Relaxed structures from a DFT study of SiF4 adsorbed on Ru/Si-terminated CsCl-type RuSi(110) precovered with 12.3 F per nm²

They can include metastable forms and reference structures, such as a clean host or a free molecule. Learned potentials proposed many of the starting structures, and made any amorphous part.

A slab (F16Ru32Si33), relaxed in rev-vdW-DF2 with the first 32 atoms held:
81
Lattice="10.1525 0 0 -3.3842 9.5719 0 0 0 25" pbc="T T F"
Ru 0.846 1.196 6
Si 3.384 1.196 6
Ru 5.922 1.196 6
Si 8.46 1.196 6
Si 0 3.59 6
Ru 2.538 3.59 6
Si 5.076 3.59 6
Ru 7.614 3.59 6
Ru -0.846 5.982 6
Si 1.692 5.982 6
Ru 4.23 5.982 6
Si 6.768 5.982 6
Si -1.692 8.375 6
Ru 0.846 8.375 6
Si 3.384 8.375 6
Ru 5.922 8.375 6
Si 0 0 8.072
Ru 2.538 0 8.072
Si 5.076 0 8.072
Ru 7.614 0 8.072
Ru -0.846 2.393 8.072
Si 1.692 2.393 8.072
Ru 4.23 2.393 8.072
Si 6.768 2.393 8.072
Si -1.692 4.786 8.072
Ru 0.846 4.786 8.072
Si 3.384 4.786 8.072
Ru 5.922 4.786 8.072
Ru -2.538 7.179 8.072
Si 0 7.179 8.072
Ru 2.538 7.179 8.072
Si 5.076 7.179 8.072
Ru 0.838 1.207 9.96
Ru 5.905 1.214 9.978
Ru 2.563 3.611 9.993
Ru 7.612 3.611 10.013
Ru -0.831 5.988 10.018
Ru 4.255 5.998 10.019
Si 0.019 3.579 10.143
Ru 0.876 8.408 10.117
Ru 5.962 8.411 10.109
Si 8.444 1.237 10.153
Si 3.375 1.273 10.172
Si 5.101 3.614 10.213
Si 1.704 6.055 10.234
Si -1.624 8.383 10.173
Si 3.459 8.369 10.196
Si 6.782 6.039 10.275
Ru 2.329 0.228 12.025
Ru 7.417 0.195 12.045
Ru -0.789 2.381 12.049
Ru 4.285 2.385 12.123
Ru 0.961 4.765 12.097
Ru 6.042 4.756 12.147
Ru 2.749 7.13 12.093
Ru -2.429 7.184 12.175
Si 1.542 9.454 12.291
Si 6.643 9.419 12.428
Si 6.86 2.518 12.595
Si 3.455 4.707 12.631
Si -1.472 4.769 12.591
Si 1.699 2.528 12.735
F 0.904 9.322 13.817
F 4.706 7.425 13.875
F 9.543 0.143 13.991
Si 6.255 6.892 14.013
F -0.538 7.125 13.991
Si 0.716 6.047 14.096
F 6.99 2.39 14.22
F -1.626 4.649 14.226
F 3.468 4.749 14.266
F 1.987 7.091 14.292
F 1.631 2.367 14.354
F 5.951 5.298 14.362
F 4.365 2.255 14.686
F 6.764 7.416 15.424
F 0.62 5.43 15.555
Si 4.414 1.588 16.136
F 5.689 0.679 16.239
F 3.119 0.731 16.353
F 4.487 2.752 17.184

A slab (F16Ru32Si33), relaxed in rev-vdW-DF2 with the first 32 atoms held:
81
Lattice="10.1525 0 0 -3.3842 9.5719 0 0 0 25" pbc="T T F"
Ru 0.846 1.196 6
Si 3.384 1.196 6
Ru 5.922 1.196 6
Si 8.46 1.196 6
Si 0 3.59 6
Ru 2.538 3.59 6
Si 5.076 3.59 6
Ru 7.614 3.59 6
Ru -0.846 5.982 6
Si 1.692 5.982 6
Ru 4.23 5.982 6
Si 6.768 5.982 6
Si -1.692 8.375 6
Ru 0.846 8.375 6
Si 3.384 8.375 6
Ru 5.922 8.375 6
Si 0 0 8.072
Ru 2.538 0 8.072
Si 5.076 0 8.072
Ru 7.614 0 8.072
Ru -0.846 2.393 8.072
Si 1.692 2.393 8.072
Ru 4.23 2.393 8.072
Si 6.768 2.393 8.072
Si -1.692 4.786 8.072
Ru 0.846 4.786 8.072
Si 3.384 4.786 8.072
Ru 5.922 4.786 8.072
Ru -2.538 7.179 8.072
Si 0 7.179 8.072
Ru 2.538 7.179 8.072
Si 5.076 7.179 8.072
Ru 2.557 3.608 9.949
Ru 0.821 1.193 9.96
Ru 7.636 3.596 10.043
Ru 4.219 5.939 10.029
Ru 5.914 8.375 10.01
Ru 5.881 1.194 10.102
Si 0.027 3.559 10.095
Ru -0.86 5.925 10.086
Si 3.438 8.348 10.101
Si -1.678 8.357 10.109
Ru 0.874 8.369 10.078
Si 3.294 1.235 10.173
Si 5.075 3.535 10.202
Si 8.388 1.181 10.252
Si 1.655 6.009 10.263
Si 6.678 6.001 10.274
Ru 2.336 0.042 12.02
Ru -0.724 2.301 12.113
Ru 3.919 2.524 12.095
Ru 1.023 4.547 12.11
Ru 5.882 4.702 12.13
Ru 2.665 7.203 12.103
Ru 7.57 7.287 12.068
Ru 4.179 9.442 12.074
Si 4.86 0.118 12.207
Si -1.508 4.677 12.303
Si 3.503 4.894 12.752
Si 6.643 9.492 12.763
Si 1.564 2.206 12.941
Si 0.828 6.519 13.446
Si 5.832 6.622 13.524
F -0.529 7.477 13.499
F 4.414 7.566 13.676
F 1.436 9.415 13.841
F 6.662 3.223 13.879
F -1.57 5.087 13.919
Si 8.023 2.275 14.014
F 7.252 0.831 14.24
F 3.472 4.981 14.387
F 6.577 9.399 14.4
F 1.619 2.206 14.568
F 4.321 2.342 14.656
F 1.106 6.401 15.008
F 6.126 6.423 15.077
F 8.57 2.613 15.463
F 3.302 0.521 16.196
Si 4.111 1.864 16.164
F 5.546 1.64 16.766
F 3.366 2.991 16.955

A slab (F16Ru32Si33), relaxed in rev-vdW-DF2 with the first 32 atoms held:
81
Lattice="10.1525 0 0 -3.3842 9.5719 0 0 0 25" pbc="T T F"
Ru 0.846 1.196 6
Si 3.384 1.196 6
Ru 5.922 1.196 6
Si 8.46 1.196 6
Si 0 3.59 6
Ru 2.538 3.59 6
Si 5.076 3.59 6
Ru 7.614 3.59 6
Ru -0.846 5.982 6
Si 1.692 5.982 6
Ru 4.23 5.982 6
Si 6.768 5.982 6
Si -1.692 8.375 6
Ru 0.846 8.375 6
Si 3.384 8.375 6
Ru 5.922 8.375 6
Si 0 0 8.072
Ru 2.538 0 8.072
Si 5.076 0 8.072
Ru 7.614 0 8.072
Ru -0.846 2.393 8.072
Si 1.692 2.393 8.072
Ru 4.23 2.393 8.072
Si 6.768 2.393 8.072
Si -1.692 4.786 8.072
Ru 0.846 4.786 8.072
Si 3.384 4.786 8.072
Ru 5.922 4.786 8.072
Ru -2.538 7.179 8.072
Si 0 7.179 8.072
Ru 2.538 7.179 8.072
Si 5.076 7.179 8.072
Ru 0.838 1.207 9.96
Ru 5.904 1.214 9.978
Ru 2.563 3.612 9.993
Ru 7.612 3.611 10.012
Ru -0.83 5.988 10.017
Ru 4.255 5.998 10.019
Si 0.019 3.58 10.143
Ru 0.876 8.408 10.117
Ru 5.962 8.411 10.11
Si 8.444 1.237 10.153
Si 3.375 1.274 10.172
Si 5.101 3.614 10.214
Si 1.704 6.055 10.234
Si -1.624 8.384 10.173
Si 3.459 8.369 10.197
Si 6.782 6.039 10.275
Ru 2.33 0.228 12.026
Ru 7.418 0.196 12.045
Ru -0.792 2.383 12.049
Ru 4.284 2.385 12.123
Ru 0.961 4.765 12.097
Ru 6.043 4.756 12.148
Ru 2.749 7.129 12.093
Ru -2.428 7.184 12.175
Si 1.545 9.453 12.289
Si 6.645 9.421 12.427
Si 6.858 2.517 12.599
Si 3.456 4.707 12.631
Si -1.473 4.769 12.594
Si 1.697 2.527 12.733
F 0.899 9.32 13.812
F 4.706 7.426 13.873
F 9.542 0.145 13.989
Si 6.255 6.893 14.012
F -0.539 7.124 13.994
Si 0.716 6.047 14.097
F 6.984 2.389 14.224
F -1.626 4.648 14.229
F 3.468 4.748 14.265
F 1.987 7.092 14.293
F 1.626 2.368 14.352
F 5.951 5.299 14.362
F 4.356 2.25 14.689
F 6.763 7.418 15.423
F 0.622 5.429 15.556
Si 4.391 1.572 16.135
F 5.67 0.671 16.247
F 3.099 0.706 16.332
F 4.445 2.729 17.192

A slab (F16Ru32Si33), relaxed in rev-vdW-DF2 with the first 32 atoms held:
81
Lattice="10.1525 0 0 -3.3842 9.5719 0 0 0 25" pbc="T T F"
Ru 0.846 1.196 6
Si 3.384 1.196 6
Ru 5.922 1.196 6
Si 8.46 1.196 6
Si 0 3.59 6
Ru 2.538 3.59 6
Si 5.076 3.59 6
Ru 7.614 3.59 6
Ru -0.846 5.982 6
Si 1.692 5.982 6
Ru 4.23 5.982 6
Si 6.768 5.982 6
Si -1.692 8.375 6
Ru 0.846 8.375 6
Si 3.384 8.375 6
Ru 5.922 8.375 6
Si 0 0 8.072
Ru 2.538 0 8.072
Si 5.076 0 8.072
Ru 7.614 0 8.072
Ru -0.846 2.393 8.072
Si 1.692 2.393 8.072
Ru 4.23 2.393 8.072
Si 6.768 2.393 8.072
Si -1.692 4.786 8.072
Ru 0.846 4.786 8.072
Si 3.384 4.786 8.072
Ru 5.922 4.786 8.072
Ru -2.538 7.179 8.072
Si 0 7.179 8.072
Ru 2.538 7.179 8.072
Si 5.076 7.179 8.072
Ru 0.821 1.196 9.965
Ru 2.549 3.605 9.972
Ru 4.212 5.948 10.02
Ru 5.917 8.38 10.017
Ru 5.922 1.181 10.061
Si 0.039 3.553 10.147
Si 5.111 3.55 10.138
Ru 7.653 3.602 10.059
Ru -0.848 5.943 10.067
Si 3.417 8.35 10.062
Si -1.659 8.379 10.122
Ru 0.863 8.387 10.064
Si 3.322 1.232 10.176
Si 8.427 1.204 10.283
Si 1.669 6.019 10.263
Si 6.689 6.023 10.255
Ru 2.358 0.079 12.028
Ru 4.103 2.517 12.036
Ru -0.648 2.311 12.112
Ru 0.98 4.672 12.131
Ru 5.857 4.736 12.09
Ru -2.552 7.275 12.062
Ru 2.636 7.286 12.097
Ru 4.152 9.507 12.134
Si -1.646 4.784 12.248
Si 4.921 0.097 12.305
Si 1.755 2.324 12.742
Si 3.468 4.923 12.681
Si 6.636 9.452 12.696
Si 5.832 6.643 13.506
Si 0.818 6.684 13.471
F -0.61 7.527 13.573
F 4.424 7.616 13.656
F 6.292 2.77 13.769
F 4.678 0.04 13.949
Si 7.378 1.53 13.89
F -1.598 4.919 13.898
F 8.733 2.372 14.311
F 3.442 4.957 14.319
F 6.597 9.449 14.338
F 1.61 2.515 14.358
F 1.075 6.449 15.024
F 6.113 6.448 15.061
F 7.004 0.829 15.268
F 4.121 2.232 15.727
F 2.555 0.177 15.817
Si 3.283 1.285 16.671
F 2.218 2.132 17.454
F 4.258 0.587 17.688

A slab (F16Ru32Si33), relaxed in rev-vdW-DF2 with the first 32 atoms held:
81
Lattice="10.1525 0 0 -3.3842 9.5719 0 0 0 25" pbc="T T F"
Ru 0.846 1.196 6
Si 3.384 1.196 6
Ru 5.922 1.196 6
Si 8.46 1.196 6
Si 0 3.59 6
Ru 2.538 3.59 6
Si 5.076 3.59 6
Ru 7.614 3.59 6
Ru -0.846 5.982 6
Si 1.692 5.982 6
Ru 4.23 5.982 6
Si 6.768 5.982 6
Si -1.692 8.375 6
Ru 0.846 8.375 6
Si 3.384 8.375 6
Ru 5.922 8.375 6
Si 0 0 8.072
Ru 2.538 0 8.072
Si 5.076 0 8.072
Ru 7.614 0 8.072
Ru -0.846 2.393 8.072
Si 1.692 2.393 8.072
Ru 4.23 2.393 8.072
Si 6.768 2.393 8.072
Si -1.692 4.786 8.072
Ru 0.846 4.786 8.072
Si 3.384 4.786 8.072
Ru 5.922 4.786 8.072
Ru -2.538 7.179 8.072
Si 0 7.179 8.072
Ru 2.538 7.179 8.072
Si 5.076 7.179 8.072
Ru 5.962 1.194 9.998
Ru 7.611 3.566 9.992
Ru -0.822 5.987 9.995
Ru 4.22 5.982 10.027
Ru 0.801 8.381 10.002
Ru 5.907 8.374 10.044
Ru 0.852 1.21 10.052
Ru 2.528 3.55 10.064
Si 6.8 5.958 10.14
Si 3.396 1.16 10.159
Si -0.044 3.626 10.19
Si 5.044 3.598 10.249
Si 1.752 6.002 10.171
Si -1.769 8.38 10.204
Si 3.355 8.396 10.2
Si 8.488 1.157 10.294
Ru 0.87 4.89 12.049
Ru 4.351 2.2 12.131
Ru 9.216 2.519 12.129
Ru 5.938 4.798 12.118
Ru -2.42 6.974 12.071
Si -0.039 7.2 12.07
Ru 2.354 7.396 12.089
Ru -0.893 9.556 12.065
Si 1.681 2.424 12.245
Ru 4.315 9.524 12.236
Si 6.755 2.442 12.716
Si -1.591 4.78 12.708
Si 5.073 7.157 12.829
Si 1.648 9.56 13.062
Si 4.141 4.184 13.517
F 2.612 4.834 13.574
F -2.616 9.565 13.77
Si 9.331 0.397 13.934
F 1.879 2.426 13.89
F 6.362 7.284 13.936
F 3.886 6.936 13.997
F 6.264 0 14.2
F 0.413 9.359 14.18
F -0.643 1.999 14.33
F 6.827 2.553 14.342
F -1.513 4.884 14.336
F 4.391 4.014 15.08
F 0.887 6.559 15.218
F 5.539 9.39 15.358
F -1.428 7.566 15.685
Si -0.116 7.013 16.357
F 0.561 8.145 17.21
F -0.452 5.783 17.272

A slab (F16Ru32Si33), relaxed in rev-vdW-DF2 with the first 32 atoms held:
81
Lattice="10.1525 0 0 -3.3842 9.5719 0 0 0 25" pbc="T T F"
Ru 0.846 1.196 6
Si 3.384 1.196 6
Ru 5.922 1.196 6
Si 8.46 1.196 6
Si 0 3.59 6
Ru 2.538 3.59 6
Si 5.076 3.59 6
Ru 7.614 3.59 6
Ru -0.846 5.982 6
Si 1.692 5.982 6
Ru 4.23 5.982 6
Si 6.768 5.982 6
Si -1.692 8.375 6
Ru 0.846 8.375 6
Si 3.384 8.375 6
Ru 5.922 8.375 6
Si 0 0 8.072
Ru 2.538 0 8.072
Si 5.076 0 8.072
Ru 7.614 0 8.072
Ru -0.846 2.393 8.072
Si 1.692 2.393 8.072
Ru 4.23 2.393 8.072
Si 6.768 2.393 8.072
Si -1.692 4.786 8.072
Ru 0.846 4.786 8.072
Si 3.384 4.786 8.072
Ru 5.922 4.786 8.072
Ru -2.538 7.179 8.072
Si 0 7.179 8.072
Ru 2.538 7.179 8.072
Si 5.076 7.179 8.072
Ru 0.854 1.214 10.049
Ru 2.529 3.561 9.994
Ru 7.631 3.598 10.029
Ru 4.241 5.995 9.973
Ru 5.916 8.385 10.009
Ru 5.97 1.234 10.125
Ru -0.803 6.021 10.09
Si -1.768 8.424 10.107
Ru 0.852 8.404 10.053
Si 3.364 8.392 10.144
Si 8.548 1.226 10.243
Si 5.03 3.61 10.155
Si -0.005 3.705 10.204
Si 1.802 5.982 10.215
Si 6.839 6.007 10.219
Si 3.466 1.178 10.292
Si 1.648 2.321 12.044
Ru -2.54 7.332 12.036
Ru -0.831 2.562 12.076
Ru 4.048 2.613 12.145
Ru 1.141 4.744 12.121
Ru 5.86 4.897 12.081
Si 0.155 7.151 12.086
Ru 2.686 7.27 12.107
Ru -0.834 9.502 12.135
Ru 4.492 9.491 12.098
Si 6.601 2.542 12.233
Si 5.191 7.228 12.744
Si 3.548 5.039 12.857
F 6.765 1.938 13.769
F 8.617 4.06 13.771
Si 9.338 0.361 13.938
F 2.116 9.015 13.875
F -2.711 9.183 13.89
Si 4.001 0.123 13.972
Si 7.24 4.976 13.991
F -0.231 1.88 14.264
F -2.147 6.402 14.309
F 4.3 1.666 14.432
F 5.252 7.192 14.388
F 3.455 4.993 14.489
F 0.741 5.031 14.725
F 0.033 9.033 15.305
F 8.725 0.049 15.371
F 6.737 4.518 15.428
F 1.875 3.017 15.869
Si 1.071 4.342 16.127
F -0.3 4.007 16.815
F 1.884 5.347 17.012

A slab (F12Ru32Si32), relaxed in rev-vdW-DF2 with the first 32 atoms held:
76
Lattice="10.1525 0 0 -3.3842 9.5719 0 0 0 25" pbc="T T F"
Ru 0.846 1.196 6
Si 3.384 1.196 6
Ru 5.922 1.196 6
Si 8.46 1.196 6
Si 0 3.59 6
Ru 2.538 3.59 6
Si 5.076 3.59 6
Ru 7.614 3.59 6
Ru -0.846 5.982 6
Si 1.692 5.982 6
Ru 4.23 5.982 6
Si 6.768 5.982 6
Si -1.692 8.375 6
Ru 0.846 8.375 6
Si 3.384 8.375 6
Ru 5.922 8.375 6
Si 0 0 8.072
Ru 2.538 0 8.072
Si 5.076 0 8.072
Ru 7.614 0 8.072
Ru -0.846 2.393 8.072
Si 1.692 2.393 8.072
Ru 4.23 2.393 8.072
Si 6.768 2.393 8.072
Si -1.692 4.786 8.072
Ru 0.846 4.786 8.072
Si 3.384 4.786 8.072
Ru 5.922 4.786 8.072
Ru -2.538 7.179 8.072
Si 0 7.179 8.072
Ru 2.538 7.179 8.072
Si 5.076 7.179 8.072
Ru 0.851 1.212 10.047
Ru 2.537 3.556 9.993
Ru 7.625 3.597 10.028
Ru 4.242 5.993 9.976
Ru 5.913 8.383 10.008
Ru 5.971 1.233 10.128
Ru -0.813 6.024 10.084
Si -1.771 8.418 10.105
Ru 0.853 8.401 10.054
Si 8.543 1.218 10.244
Si 5.035 3.61 10.162
Si -0.019 3.696 10.18
Si 1.802 5.984 10.206
Si 6.831 6.001 10.23
Si 3.359 8.387 10.15
Si 3.469 1.177 10.289
Si 1.653 2.326 12.04
Ru -2.551 7.337 12.04
Ru -0.836 2.563 12.067
Ru 4.054 2.606 12.149
Ru 1.092 4.745 12.08
Ru 5.86 4.89 12.1
Si 0.142 7.149 12.09
Ru 2.677 7.253 12.112
Ru -0.837 9.501 12.127
Ru 4.492 9.481 12.101
Si 6.623 2.539 12.256
Si 5.178 7.215 12.759
Si 3.507 5.015 12.866
F -1.415 4.174 13.746
F 6.778 1.959 13.801
Si 9.345 0.377 13.934
F 2.116 9.021 13.864
F -2.702 9.202 13.874
Si 3.997 0.119 13.965
Si 7.304 5.005 13.977
F -0.232 1.895 14.261
F -2.153 6.465 14.306
F 4.293 1.665 14.422
F 5.224 7.17 14.4
F 3.326 4.949 14.48
F 0.027 9.035 15.296
F 8.738 0.042 15.363
F 6.833 4.509 15.412
